Calculated properties

amorphous In-Ga-Zn oxide (In:Ga:Zn = 3:2:1), O atom (bonded to 2 In and 2 Ga at 1.93 to 2.47 Å), defect-free, quenched sample 7 by r²SCAN (remark: such values missed their lab check; a learned potential made the glass) → ¹⁷O C_Q -2.55 MHz, η (EFG) 0.28
amorphous Ga-Zn oxide (Ga:Zn = 1:1), O atom (neighbours Ga at 1.82 Å (which has 4 O), Ga at 1.83 Å (4 O), Zn at 2.05 Å (3 O); 2.93 Å from the defect) at an O vacancy holding two H (charge 0; as two H on metals; the missing O was bonded to 2 Ga and 1 Zn; nearest metals Ga at 1.7 Å, Ga at 2.0 Å, Zn at 2.4 Å, Zn at 3.0 Å and Zn at 3.3 Å) by HSE06 on r2SCAN geometries (remark: such values missed their lab check; a learned potential made the glass) → ¹⁷O C_Q 5.72 MHz, η (EFG) 0.71
amorphous gallium-zinc oxide (5:1 Ga:Zn), O atom (bonded to 3 Ga; 3.91 Å from the defect) at interstitial H (charge +1; as a hydroxyl; nearest metals Ga at 2.4 Å, Ga at 2.5 Å, Ga at 2.5 Å, Zn at 3.0 Å and Ga at 3.1 Å) by HSE06 on r2SCAN geometries (remark: such values missed their lab check; a learned potential made the glass) → ¹⁷O C_Q 4.46 MHz
amorphous In-Zn oxide (In:Zn = 5:1), O atom (bonded to 3 In; 3.33 Å from the defect) at interstitial H (charge -1; as H on metal; nearest metals In at 1.9 Å, In at 2.0 Å, In at 2.8 Å, Zn at 3.0 Å and In at 3.2 Å) by HSE06 on r2SCAN geometries (remark: such values missed their lab check; a learned potential made the glass; usually not the lowest form at this charge; includes a lasting rearrangement of the glass) → ¹⁷O C_Q 5.21 MHz
amorphous In-Zn oxide (In:Zn = 2:1), O atom (bonded to 3 In at 2.11 to 2.13 Å), defect-free, quenched sample 8 by HSE06 on r2SCAN geometries (remark: such values missed their lab check; a learned potential made the glass) → ¹⁷O C_Q 3.32 MHz
amorphous gallium-zinc oxide (1:5 Ga:Zn), O atom (bonded to 4 Zn; 3.15 Å from the defect) at an O vacancy (charge +2; the missing O was bonded to 5 Zn; nearest metals Zn at 2.3 Å, Zn at 2.3 Å, Zn at 2.4 Å, Zn at 2.6 Å and Zn at 2.7 Å) by LAK on r2SCAN geometries (remark: such values missed their lab check; a learned potential made the glass; includes a lasting rearrangement of the glass) → ¹⁷O C_Q -2.73 MHz
amorphous In-Ga-Zn oxide (In:Ga:Zn = 2:1:2), O atom (bonded to 2 In and 1 Zn; 3.73 Å from the defect) at interstitial H (charge -1; as a hydroxyl; nearest metals In at 2.6 Å, Zn at 2.6 Å, Zn at 2.6 Å, In at 2.7 Å and In at 2.8 Å) by LAK on r2SCAN geometries (remark: such values missed their lab check; a learned potential made the glass; it may ionize in a larger cell; metals trap two of the electrons, and in HSE06 such forms are almost never as stable as charge +1) → ¹⁷O C_Q 2.78 MHz
am-In₂O₃, O atom (bonded to 3 In at 2.14 to 2.17 Å), defect-free, quenched sample 5 by HSE06 on r2SCAN geometries (remark: such values missed their lab check; a learned potential made the glass; the sign means little, as η is near 1) → ¹⁷O C_Q 5.17 MHz